First-principles data

Within r2SCAN meta-GGA, Zn3CuAu2Sc3(10-10) (space group P-62m) (6.1 Å thick film) is found to have a density of states within about 0.2 eV of the Fermi energy of 0.852 states/eV per atom. A sheet of PdNb2Te6 (space group C2/m) (2 layers) was studied in rVV10, where its density of states within about 0.2 eV of the Fermi energy equals 0.314 states/eV per atom. Within HSE06 hybrid DFT, AlNiCoNb(110) (space group F-43m) (6.3 Å thick film) is found to have a density of states within about 0.2 eV of the Fermi energy of 0.355 states/eV per atom, a spin polarization near E_F of 59.47 % and a maximum local spin moment of 1.793 μ_B. Within DFT (PBEsol), the (100) surface of Ti5In2Bi (space group I4/mmm) (8.4 Å film) is found to have a density of states within about 0.2 eV of the Fermi energy of 1.133 states/eV per atom. Within HSE06 hybrid DFT, AuAg4 (space group I4/mmm) is found to have a density of states within about 0.2 eV of the Fermi energy of 0.245 states/eV per atom. PdYGe2(010) (space group P21/m) (8.5 Å thick film) was studied in HSE06 hybrid DFT, where its density of states within about 0.2 eV of the Fermi energy equals 0.369 states/eV per atom. ordered Ta0.6Nb0.4W(110) (space group P2/m) (4.7 Å thick film) was studied in DFT (PBEsol), where its density of states within about 0.2 eV of the Fermi energy equals 0.991 states/eV per atom. SrSb2 (space group P21/m) was studied in OFR2, where its density of states within about 0.2 eV of the Fermi energy equals 0.208 states/eV per atom. Within DFT (PBEsol), Zn3Pd2PtZr3(10-10) (space group P-62m) (18.5 Å thick film) is found to have a density of states within about 0.2 eV of the Fermi energy of 0.764 states/eV per atom. Within HSE06 hybrid DFT, CuAu4Pd3 (space group C2/m) is found to have a density of states within about 0.2 eV of the Fermi energy of 0.245 states/eV per atom. Within DFT (PBEsol), the (001) surface of Au12Ge (space group Im-3) (3.8 Å film) (remark: doubtful) is found to have a density of states within about 0.2 eV of the Fermi energy of 0.433 states/eV per atom. The (100) surface of Hf2PdSi2 (space group Immm) (7.6 Å film) was studied in DFT (PBEsol), where its density of states within about 0.2 eV of the Fermi energy equals 0.789 states/eV per atom.